Formula & Case & Functional & Remark & Result \\
\hline
O on N's site with added H near the interface of Al2O3 on GaN(0001) & d = 4.1 Å into GaN, interface 1: Ga-polar GaN(0001)/Al₂O₃ & HSE06 & one site in one model; not checked against measurements & energy gain on capture of a free H atom (positive if bound) without change of the charge state +1 -0.47 eV \\
V_O–H complex near the a-HfO₂/a-Al₂O₃ interface & within non-crystalline Al₂O₃, 5.0 Å from interface no. 1 & HISS & one site in one model; the defect moves or rebonds away from this site; an unsure charge correction; a lower structure may be missing; the passivant doesn't stay bonded at the defect; not checked against measurements & energy gain on capture of a free H atom (positive if bound) without change of the charge state +2 -0.95 eV \\
P on Si's site with added H near the interface of nitrided SiO2 on 4H-SiC(11-20) & 2.2 Å into the 4H-SiC from interface 1 & HSE06 & one site in one model; its depth differs with its charge; not checked against measurements & energy gain on capture of a free H atom (positive if bound) without change of the charge state +1 0.68 eV; energy released on capture of an isolated hydrogen atom from vacuum (EF − EV = 0 in 4H-SiC) 3.32 eV; E_bind(H) (isolated-atom reference, exothermic positive, EF at midgap of 4H-SiC) 1.76 eV; BE w.r.t. free H atom (positive = bound, EF at 4H-SiC CB edge) 2.03 eV \\